## monoclinic TaLaBa2O6 (space group C2/m)
HSE06 results
calculated band gap: 5.12 eV

## trigonal In4HgTe3 (space group P-3m1)
HSE06 results
calculated band gap: 0.00 eV

## X2-Y2SiO5 (space group C2/c)
r²SCAN results
bulk modulus: 99 GPa
measured: bulk modulus 108 GPa (X2, ceramic)

## Cu5S4 (space group P63/mmc)
r²SCAN results
formation energy: -0.25 eV/atom

## Pd4GaSi (space group Pnma)
r²SCAN results
bulk modulus: 171 GPa

## Rb2Sn2(NH3) (space group P21/c)
r2SCAN+rVV10 results
density: 3.66 g/cm³
energy above competing phases: -11 meV/atom
cohesive energy: 2.94 eV/atom

## CdAlSbS (space group Cc)
HSE06 results
calculated least direct gap: 1.77 eV
calculated band gap with spin-orbit coupling: 1.62 eV

## Ba3Ga4O9 (space group P-1)
DD-r2SCANH with spin-orbit coupling results
excess of the least direct gap over the band gap by DD-r2SCANH: 0.06 eV